Simulation summary

At the DFT (r2SCAN) level, V2TiAs3 (space group #26) shows a magnetic moment of 0.00 μB/atom.